DFT results

* Y2ZnMg in P4/mmm: hybrid DFT (HSE06) (remark: doubtful: it includes the strain energy of another functional's geometry) formation energy from the elements -0.3 eV/atom
* PbSnPt10 in No. 51, m/n superlattice, m = 2, n = 2: PET-OMat-S (machine-learned potential) formation energy from the elements -0.1 eV/atom
* Mo4IrRhCo2 in P4/nmm, 2 + 2 superlattice: DFT-PBEsol formation energy from the elements -0.1 eV/atom
* RbCsH2Te2 in No. 11, m/n superlattice, m = 2, n = 2: TM formation energy from the elements -0.6 eV/atom
* Li4SiGeTe6 in No. 25, m/n superlattice, m = 2, n = 2: hybrid DFT (HSE06) formation energy from the elements -0.6 eV/atom
* GaAl2WTi2 in No. 12: DFT (r2SCAN) formation energy from the elements -0.3 eV/atom
* Bi2InSr in No. 123: DFT-PBEsol formation energy from the elements -0.5 eV/atom
* W2VSi3C6 in No. 156: PET-MAD-S 1.6 (machine-learned potential) formation energy from the elements 0.1 eV/atom
* InHg2LiSe2S2 in No. 5, m/n superlattice, m = 1, n = 1: DFT-PBEsol formation energy from the elements -0.6 eV/atom
* SrAuPb2 in Cmcm: PET-OMAD-S (machine-learned potential) formation energy from the elements -0.4 eV/atom
* ZnSiSbAs in No. 5, m/n superlattice, m = 3, n = 3: hybrid DFT (HSE06) formation energy from the elements -0.1 eV/atom
* cubic PbBaO3 in No. 221: SevenNet-l3i5 (machine-learned potential) formation energy from the elements -1.7 eV/atom
* Ir5WTi3Ta3 in No. 35, m/n superlattice, m = 1, n = 1: SevenNet-0 (machine-learned potential) (remark: doubtful: it relaxed to a cell whose proportions differ from the given one's by over 8%) formation energy from the elements -0.6 eV/atom
* Nb2IrPtSi2 in P21/c, 2 + 2 superlattice: DFT (r2SCAN) formation energy from the elements -0.9 eV/atom
* rutile NbO2 in P42/mnm: hybrid DFT (HSE06) (remark: doubtful: it includes the strain energy of another functional's geometry) formation energy from the elements -2.6 eV/atom; vs lab value: formation enthalpy = -797 kJ/mol (rutile type)
* SnHgSrBa in No. 123, m/n superlattice, m = 1, n = 1: MS-PBEl (remark: doubtful: it includes the strain energy of another functional's geometry) formation energy from the elements -0.6 eV/atom
* IrSeF in No. 156: RPA@r2SCAN formation energy from the elements -0.7 eV/atom
* ZnPd2Ag2Sr2Ge3 in No. 3, m/n superlattice, m = 2, n = 2: DFT-PBEsol formation energy from the elements -0.5 eV/atom
* Zr2PdAuGa2 in P-6m2, 1 + 1 superlattice: PET-OMAD-S (machine-learned potential) formation energy from the elements -0.7 eV/atom
* Ti2CdZnO6 in No. 146, m/n superlattice, m = 2, n = 2: DFT (r2SCAN) formation energy from the elements -2.6 eV/atom
* Ga3Rh2Ir in No. 123: r2SCAN-L (remark: doubtful: it includes the strain energy of another functional's geometry) formation energy from the elements -0.6 eV/atom
* Ni2WCrBa2As4 in No. 21, m/n superlattice, m = 1, n = 1: SevenNet-0 (machine-learned potential) formation energy from the elements -0.6 eV/atom
* PtPdTe2 in No. 187, m/n superlattice, m = 2, n = 2: SevenNet-l3i5 (machine-learned potential) formation energy from the elements -0.3 eV/atom
* RuNb5Ge2 in No. 115: rev-vdW-DF2 (remark: doubtful: it includes the strain energy of another functional's geometry) formation energy from the elements -0.3 eV/atom